Computed values

Tl3NpBr7 [Cm] by HSE06 -> calculated smallest direct gap 2.01 eV
orthorhombic C5H7NO3 [No. 43] by r²SCAN+rVV10 -> H–O nearest-neighbor distance 1.01 Å, H–N nearest-neighbor distance 1.02 Å, C–H nearest-neighbor distance 1.08 Å, C–O nearest-neighbor distance 1.22 Å
orthorhombic La5Ge2P2 [No. 64] by r²SCAN+rVV10 -> average Bader volume of La 24.0 Å³, average Bader volume of Ge 30.1 Å³, average Bader volume of P 31.7 Å³
tetragonal CaWO4 [No. 88] by r²SCAN -> electron occupation of the 5d subshell per tungsten atom 3.1, barycentre of the filled part of the W 5d band referenced to the valence band edge Ev -3.74 eV, electron occupation of the 2p subshell per oxygen atom 4.9, barycentre of the filled part of the O 2p band referenced to the valence band edge Ev -2.11 eV
tetragonal ordered Hf0.5Zr4.5Al [No. 123] by r²SCAN -> L* (CIELAB colour) 81, CIE a* 0.00, CIELAB yellow-blue coordinate b* 3, C*ab 3
triclinic C32H30Si2 [No. 2] by r²SCAN+rVV10 -> elastic constant C11 11.8 GPa, elastic constant C12 7.2 GPa, elastic constant C13 6.5 GPa, elastic constant C22 15.5 GPa, elastic constant C23 6.7 GPa, elastic constant C33 16.3 GPa
monoclinic Cs2Mn3PuF12 [No. 12] by r²SCAN+U -> Pu magnetic moment 4.16 Bohr magnetons
tetragonal CaLaMg2 [No. 123] by r²SCAN -> average net Bader charge per Ca atom 1.20 e, average net Bader charge per La atom 0.64 e, average net Bader charge per Mg atom -0.92 e
triclinic C2H9N5O7 [No. 2] by r²SCAN+rVV10 shifted to the HSE06 gap -> refractive index at 589 nm for light polarized at 33° to a 1.51, n at 589 nm along the indicatrix axis 40° from the crystallographic c axis 2.06, n (λ = 589 nm, E at 43° to b) 2.15
orthorhombic CaAgSb [No. 62] by r²SCAN -> modulus of rigidity (G) 28.1 GPa, Young's modulus (Y) 72.2 GPa, Poisson's ratio σ 0.29, calculated density 5.98 g/cc, B 55.9 GPa, universal anisotropy factor AU 0.35
orthorhombic Mg5TaPt6 [No. 65] by r²SCAN -> imaginary dielectric function ε2 (interband only) at 3 eV 11, imaginary dielectric function ε2 (interband only) at 5 eV 7.1
tetragonal YIn2Al [No. 123] by r²SCAN -> density of states at the Fermi level 0.45 per eV per atom